Crystal; Symmetry; Functional; Result
Hf5NbIn2; I4/mmm, tetragonal; DFT (r2SCAN); "In 5p orbital occupancy per atom 2.4; centroid of the occupied In 5p PDOS (E_F = 0) -3.04 eV"
Ba3ZnMo2O9; C2, monoclinic; r2SCAN+U; "Ba 5p orbital occupancy per atom 5.9; DOS-weighted average of E − E_VBM over occupied Ba 5p states -11.90 eV; Zn 3d orbital occupancy per atom 9.9; DOS-weighted average of E − E_VBM over occupied Zn 3d states -5.91 eV; Mo 4d orbital occupancy per atom 3.5; DOS-weighted average of E − E_VBM over occupied Mo 4d states -4.84 eV"
Ti2IrZn; Cmcm, orthorhombic; DFT (r2SCAN); "Ti 3d orbital occupancy per atom 3.0; centroid of the occupied Ti 3d PDOS (E_F = 0) -2.43 eV; Ir 5d orbital occupancy per atom 8.0; centroid of the occupied Ir 5d PDOS (E_F = 0) -3.94 eV; Zn 3d orbital occupancy per atom 9.9; centroid of the occupied Zn 3d PDOS (E_F = 0) -7.91 eV"
Mg3InGa8; P3m1; DFT (r2SCAN); "Ga 4p orbital occupancy per atom 2.3; centroid of the occupied Ga 4p PDOS (E_F = 0) -4.06 eV"
Y2Cu2In3; C2/m, monoclinic; DFT (r2SCAN); "Y 4d orbital occupancy per atom 2.1; centroid of the occupied Y 4d PDOS (E_F = 0) -1.93 eV; Cu 3d orbital occupancy per atom 9.7; centroid of the occupied Cu 3d PDOS (E_F = 0) -3.35 eV; In 5s orbital occupancy per atom 1.1; centroid of the occupied In 5s PDOS (E_F = 0) -6.08 eV"
MgRuO4; P2/c, monoclinic; DFT (r2SCAN); "Ru 4d orbital occupancy per atom 5.4; DOS-weighted average of E − E_VBM over occupied Ru 4d states -4.96 eV; O 2p orbital occupancy per atom 4.9; DOS-weighted average of E − E_VBM over occupied O 2p states -3.50 eV"
LaCrAl11; C2/m; DFT (r2SCAN); "Al 3p orbital occupancy per atom 2.1; centroid of the occupied Al 3p PDOS (E_F = 0) -4.08 eV"
Pd8Si2Te; C2/m, monoclinic; DFT (r2SCAN); "Te 5p orbital occupancy per atom 4.0; centroid of the occupied Te 5p PDOS (E_F = 0) -4.82 eV"
NaMnPuCl6; P-31c, trigonal; r2SCAN+U; "Mn 3d orbital occupancy per atom 5.2; DOS-weighted average of E − E_VBM over occupied Mn 3d states -3.37 eV; Pu 6d orbital occupancy per atom 1.8; Pu 5f orbital occupancy per atom 5.2; DOS-weighted average of E − E_VBM over occupied Pu 5f states -0.55 eV; Cl 3p orbital occupancy per atom 5.5"
YScAu6; C2/m; DFT (r2SCAN); "Y 4d orbital occupancy per atom 2.2; centroid of the occupied Y 4d PDOS (E_F = 0) -3.26 eV; Sc 3d orbital occupancy per atom 1.8; centroid of the occupied Sc 3d PDOS (E_F = 0) -2.84 eV; Au 5d orbital occupancy per atom 9.7; centroid of the occupied Au 5d PDOS (E_F = 0) -4.71 eV"
C3H2KN5O5; P21/c; r2SCAN+rVV10; "K 3p orbital occupancy per atom 6.0; DOS-weighted average of E − E_VBM over occupied K 3p states -11.76 eV; C 2p orbital occupancy per atom 1.9; DOS-weighted average of E − E_VBM over occupied C 2p states -5.40 eV; O 2p orbital occupancy per atom 4.3; DOS-weighted average of E − E_VBM over occupied O 2p states -4.08 eV"
W10Si3B3; Fmm2, orthorhombic; DFT (r2SCAN); "W 5d orbital occupancy per atom 5.0; centroid of the occupied W 5d PDOS (E_F = 0) -3.76 eV; Si 3p orbital occupancy per atom 2.8; centroid of the occupied Si 3p PDOS (E_F = 0) -5.24 eV; B 2p orbital occupancy per atom 2.6; centroid of the occupied B 2p PDOS (E_F = 0) -5.14 eV"
Y4BiAsTe2; P2/m, monoclinic; r2SCAN+rVV10; "Y 4d orbital occupancy per atom 2.1; Bi 6s orbital occupancy per atom 1.5; centroid of the occupied Bi 6s PDOS (E_F = 0) -11.54 eV; Bi 6p orbital occupancy per atom 3.8; centroid of the occupied Bi 6p PDOS (E_F = 0) -2.93 eV; As 4s orbital occupancy per atom 1.5"
Y4AlTe3; Cmmm; r2SCAN+rVV10; "Y 4d orbital occupancy per atom 2.1; centroid of the occupied Y 4d PDOS (E_F = 0) -2.77 eV; Al 3p orbital occupancy per atom 2.6; centroid of the occupied Al 3p PDOS (E_F = 0) -1.21 eV; Te 5s orbital occupancy per atom 1.6; centroid of the occupied Te 5s PDOS (E_F = 0) -12.55 eV"
PdV2Te6; C2/m; r2SCAN+rVV10; "Te 5p orbital occupancy per atom 4.2; centroid of the occupied Te 5p PDOS (E_F = 0) -3.16 eV"
LaZrIr; P4/nmm, tetragonal; DFT (r2SCAN); "Ir 5d orbital occupancy per atom 7.9; centroid of the occupied Ir 5d PDOS (E_F = 0) -2.97 eV"
Ru2TiSi; P4/mmm; DFT (r2SCAN); "Ru 4d orbital occupancy per atom 7.5; centroid of the occupied Ru 4d PDOS (E_F = 0) -3.40 eV; Ti 3d orbital occupancy per atom 2.8; centroid of the occupied Ti 3d PDOS (E_F = 0) -3.36 eV; Si 3p orbital occupancy per atom 2.8; centroid of the occupied Si 3p PDOS (E_F = 0) -4.98 eV"
RbSn2VBr8; P-1, triclinic; r2SCAN+U+rVV10; "Rb 4p orbital occupancy per atom 6.0; DOS-weighted average of E − E_VBM over occupied Rb 4p states -9.96 eV; Sn 5s orbital occupancy per atom 1.9; DOS-weighted average of E − E_VBM over occupied Sn 5s states -4.84 eV; Sn 5p orbital occupancy per atom 1.5; V 3d orbital occupancy per atom 3.5"
Pt5B2; C2/c, monoclinic; DFT (r2SCAN); "Pt 5d orbital occupancy per atom 8.9; centroid of the occupied Pt 5d PDOS (E_F = 0) -3.66 eV; B 2p orbital occupancy per atom 2.5; centroid of the occupied B 2p PDOS (E_F = 0) -5.64 eV"
RhH; Fm-3m; DFT (r2SCAN); "Rh 4d orbital occupancy per atom 8.3; centroid of the occupied Rh 4d PDOS (E_F = 0) -2.82 eV; H 1s orbital occupancy per atom 1.0; centroid of the occupied H 1s PDOS (E_F = 0) -7.95 eV"
ThGaAl; P-6m2, hexagonal; DFT (r2SCAN); "Ga 4p orbital occupancy per atom 2.3; centroid of the occupied Ga 4p PDOS (E_F = 0) -2.83 eV; Al 3p orbital occupancy per atom 2.0; centroid of the occupied Al 3p PDOS (E_F = 0) -3.03 eV"
LiTl2SnBr5; Cmc2_1, orthorhombic; r2SCAN+rVV10; "Tl 6s orbital occupancy per atom 2.0; DOS-weighted average of E − E_VBM over occupied Tl 6s states -3.61 eV; Tl 6p orbital occupancy per atom 0.8; Sn 5s orbital occupancy per atom 1.9; DOS-weighted average of E − E_VBM over occupied Sn 5s states -4.94 eV; Sn 5p orbital occupancy per atom 1.5"
Y4PtAu3; Pmm2; DFT (r2SCAN); "Y 4d orbital occupancy per atom 2.1; centroid of the occupied Y 4d PDOS (E_F = 0) -2.48 eV; Pt 5d orbital occupancy per atom 9.0; centroid of the occupied Pt 5d PDOS (E_F = 0) -3.37 eV; Au 5d orbital occupancy per atom 9.6; centroid of the occupied Au 5d PDOS (E_F = 0) -5.24 eV"
TiF4; P2_1/c, monoclinic; r2SCAN+rVV10; "Ti 3d orbital occupancy per atom 1.7; DOS-weighted average of E − E_VBM over occupied Ti 3d states -2.42 eV; F 2p orbital occupancy per atom 5.5; DOS-weighted average of E − E_VBM over occupied F 2p states -1.44 eV"